compound	space group	functional	bulk modulus [GPa]
Co14AgRh	No. 8	MACE-MPA-0 (machine-learned potential)	186
LaScPd10Ge4	C2/m	PET-MAD-S 1.6 (machine-learned potential)	131
TaTi5	No. 191	EAM (force field)	115
YPt3As	No. 107	MACE-MPA-0 (machine-learned potential)	135